Calculated properties

SiO₂ (amorphous, surface OH: 4.1 nm⁻²), band of the antisymmetric C-H stretch of CH3 bonded to Si (4 modes per cell) at the reacting site after the step O-H* + SiMe3Cl → O-SiMe2Cl* + CH4, 1.5 nm² cell | rev-vdW-DF2 (remark: not checked against measurements; one small patch, and a learned potential made the glass; the product may have lower forms) | infrared intensity (per cell, field normal to the surface) 2.1 km/mol
H-passivated Si(100)-2×1 surface made up of H–Si–Si–H dimers, band of the bend of SiH bonded to three Si (2 modes per cell) at the reacting site before the step Si-H* + HfCl4 → Si-HfCl3* + HCl, 1.2 nm² cell | rev-vdW-DF2 (remark: not checked against measurements) | infrared intensity (per cell, field normal to the surface) 0.2 km/mol
hydroxylated α-Al₂O₃(0001) surface with 15.3 bridging OH groups per nm², band of the bend of OH bonded to two Al and Hf (the higher in wavenumber of 2 such; one mode per cell) at the reacting site after the step O-H* + HfI4 → O-HfI3* + HI, 1.4 nm² cell | PBEsol (remark: not checked against measurements; the product may have lower forms; rough, from few k-points) | infrared intensity (per cell, summed over both in-plane directions) 180 km/mol
hydroxylated monoclinic HfO2(-111), with 2.3 terminal OH and 2.3 bridging OH per nm², band of the bend of OH bonded to Hf and Zn (the lower in wavenumber of 2 such; one mode per cell) at the reacting site after the step O-H* + ZnEt2 → O-ZnEt* + C2H6, 1.3 nm² cell | rev-vdW-DF2 (remark: not checked against measurements; the product may have lower forms) | infrared intensity (per cell, field normal to the surface) 11 km/mol
Si0.5Ge0.5(100)-(2×1), with one H on each dimer atom, band of the antisymmetric Hf-N stretch of N bonded to two C and Hf (mixed with the rock of CH3 bonded to N; 2 modes per cell) at the reacting site after the step Si-H* + Hf(NMe2)4 → Si-Hf(NMe2)3* + HNMe2, 1.2 nm² cell | PBEsol (remark: not checked against measurements; one random arrangement of the alloy; the product may have lower forms; rough, from few k-points) | infrared intensity (per cell, summed over both in-plane directions) 80 km/mol
clean Si0.75Ge0.25(001)-2×1, band of the bend of SiH bonded to Ge and two Si (2 modes per cell) at the reacting site after the step SiH4(g) → SiH3* + H* (at the two atoms of one dimer (bare Si and bare Si)), 2.4 nm² cell | PBEsol (remark: not checked against measurements; the product may have lower forms) | infrared intensity (per cell, field normal to the surface) 0.1 km/mol
β-Si3N4(0001) with 6.0 NH2 and 6.0 NH per nm², band of the antisymmetric deformation of CH3 bonded to C (2 modes per cell) at the reacting site after the step N-H* + Si(nPr)Cl3 → N-Si(nPr)Cl2* + HCl, 1.5 nm² cell | PBEsol (remark: not checked against measurements; the product may have lower forms; rough, from few k-points) | infrared intensity (per cell, summed over both in-plane directions) 12 km/mol
Ru(0001) (clean), band of the in-plane vibration of H bonded to three Ru (the higher in wavenumber of 2 such; one mode per cell) at the reacting site after the step EtSH → SEt* + H* (EtSH dissociates at a bond to H), 1.0 nm² cell | r2SCAN+rVV10 (remark: not checked against measurements; the product may have lower forms) | infrared intensity (per cell, field normal to the surface) 0.5 km/mol
4H-SiC(0001) passivated with one OH group per surface silicon, band of the bend of OH bonded to Si (the lower in wavenumber of 2 such; 11 modes per cell), 1.0 nm² cell | PBEsol (remark: not checked against measurements; an idealized termination) | infrared intensity (per cell, field normal to the surface) 0.0 km/mol
NH₂/H-terminated AlN(101̄0) (one NH₂ on each surface Al, one H on each surface N), band of the Mo-N stretch of NH bonded to Al and Mo (mixed with the Al-N stretch of NH bonded to Al and Mo; bend of NH bonded to Al and Mo; one mode per cell) at the reacting site after the step N-H* + MoO2Cl2 → N-MoO2Cl* + HCl, 0.9 nm² cell | rev-vdW-DF2 (remark: not checked against measurements; the product may have lower forms) | infrared intensity (per cell, field normal to the surface) 48 km/mol
NH₂/OH/NH-terminated amorphous Si₂N₂O (1.7, 3.4 and 3.4 groups/nm², respectively), band of the N-H stretch of NH bonded to two Si (2 modes per cell), 1.2 nm² cell | rev-vdW-DF2 (remark: not checked against measurements; one small patch, and a learned potential made the glass) | infrared intensity (per cell, field normal to the surface) 32 km/mol
Ge(110) with adsorbed H covering the rest of the surface, band of the scissor of SiH2 bonded to C and Ge (one mode per cell) at the reacting site after the step SiH3CH3(g) → SiH2CH3* + H* (at two bonded surface atoms (bare Ge and bare Ge)), 1.4 nm² cell | r2SCAN+rVV10 (remark: not checked against measurements; this method's intensities are noisy on Si and Ge, and weak ones by twofold or more; the product may have lower forms) | infrared intensity (per cell, field normal to the surface) 0.5 km/mol